Simulation summary

[MACE-MPA-0 (machine-learned potential)] CIn₂S (P3m1): bulk modulus B0 = 42 GPa
[MACE-MPA-0+D3(BJ) (machine-learned potential)] O₆Sc₂SnZn (P-6m2): bulk modulus B0 = 152 GPa
[SevenNet-l3i5 (machine-learned potential)] NbSi₄TiW₂ (Pmm2): bulk modulus B0 = 155 GPa
[PBEsol] ordered InP₀.₅As₀.₅ (P-4m2): bulk modulus B0 = 60 GPa
[PBE] ordered In₀.₂₅Ga₀.₇₅Sb (Amm2): bulk modulus B0 = 42 GPa
[MACE-MPA-0 (machine-learned potential)] SnZnTe2 (R-3m): bulk modulus B0 = 46 GPa
[r2SCAN] NbO₆Rb₂Ta (Fm-3m): bulk modulus B0 = 198 GPa
[MACE-MPA-0 (machine-learned potential)] Al₄NiRu (R-3m): bulk modulus B0 = 110 GPa
[r²SCAN+rVV10] Al₂AuPd (Fm-3m), using the Li₂PdAu cell parameters: bulk modulus B0 = 266 GPa
[PET-OMat-S (machine-learned potential)] Cr₃O₈Si (Pmmm): bulk modulus B0 = 215 GPa
[SevenNet-l3i5 (machine-learned potential)] FISr (P6₃/mmc): bulk modulus B0 = 36 GPa
[rSCAN] ZrAs (Fm-3m): bulk modulus B0 = 126 GPa
[PBE] MgGeN2 (P3m1): bulk modulus B0 = 128 GPa
[LDA] zincblende OZn: bulk modulus B0 = 163 GPa [expt.: OZn (wurtzite, P63mc): bulk modulus = 143.58 GPa (single crystal, 293 K, adiabatic, Hill average, ultrasonic pulse)]
[MACE-MPA-0+D3(BJ) (machine-learned potential)] Lu₄OS₅ (Cm): bulk modulus B0 = 82 GPa
[PBE+D3(BJ)] In4Se3S (P3m1): bulk modulus B0 = 28 GPa
[MACE-MPA-0 (machine-learned potential)] HfNb₃O₈ (Immm): bulk modulus B0 = 224 GPa
[PET-OMat-S (machine-learned potential)] BCaNi₆Zr (P4mm): bulk modulus B0 = 147 GPa
[PET-OMAD-S (machine-learned potential)] H₃MgTl (Pm-3m): bulk modulus B0 = 41 GPa
[MACE-MPA-0 (machine-learned potential)] PtW₃ (Pm-3m), using the Ni₃Pt cell parameters: bulk modulus B0 = 771 GPa
[PBEsol] HgLuSn (F-43m): bulk modulus B0 = 64 GPa
[PET-OMat-S (machine-learned potential)] MnCu7Sb4 (Amm2): bulk modulus B0 = 93 GPa
[PET-MAD-S 1.6+D3(BJ) (machine-learned potential)] GaInSeTe (P-6m2): bulk modulus B0 = 27 GPa
[PBE] HfTaC2 (P4/mmm), on the lattice of TiTaC2: bulk modulus B0 = 410 GPa